First-principles data

Within HSEsol, the (1 0 0) facet of ordered Zr0.5Ti0.5O2 (I-4m2) (3.9 Å film) is found to have a conduction band minimum below the vacuum level of 3.16 eV.
A neutral Ge-on-As antisite in a sheet of GeAsSe (24-atom cell, from the pure elements) was studied in PBE+D3(BJ), where its defect formation enthalpy ΔHf equals 0.89 eV.
Within DFT-r2SCAN, ordered LiMg0.75Hg0.25 (Im-3m) is found to have an average DOS within approximately ±0.4 eV of the Fermi level of 0.364 states/eV per atom and an enthalpy of mixing ΔH_mix from the Pm-3m end members LiHg and LiMg of -1.039 meV/atom.
Sn substituting for P in InBNP (P3m1) (25% Sn) was studied in DFT-r2SCAN, where its theoretical E_gap (HOMO-LUMO) equals 0.000 eV.
Within DFT-PBE, the (11-20) facet of ordered Ge2.5Si0.5C (P3m1) (3.6 Å film) (remark: doubtful: it includes the strain energy of another functional's geometry) is found to have a surface energy of 0.44 J/m².
Within RPBE, the (110) surface of GeSiO4 (I41md) (6.5 Å film) is found to have a surface energy of 0.63 J/m².
AlBN2 (Imm2) was studied in PBE+D3(BJ), where its theoretical bandgap energy equals 2.35 eV.
Within ADP (force field), the (0001) facet of α-zirconium (P6_3/mmc) (12.9 Å film) is found to have a surface energy of 0.90 J/m². When Zr (α (hcp), P63/mmc) is measured, the mean surface energy is 1.9 J/m².
The (0 0 1) facet of rocksalt yttrium(III) nitride (Fm-3m) (7.4 Å film) was studied in WC (remark: doubtful: it includes the strain energy of another functional's geometry), where its surface energy equals 1.24 J/m².
Within RPBE, Ga at the Si position (site 1 of 2) in 6R-calcium disilicide (R-3m) (1 in 16) (remark: doubtful: it includes the strain energy of another functional's geometry) is found to have a substitution energy E_sub of -0.09 eV.
ordered Sn0.5Ge0.5Se2 (I-4) (under +1.5% of biaxial strain in the (001) plane) was studied in DFT-PBE, where its cell length a equals 6.284 Å and its c lattice constant equals 9.846 Å.
The (1 1 0) facet of Hf2TiN3 (I4/mmm) (6.7 Å film) was studied in DFT-PBE, where its surface energy equals 1.41 J/m².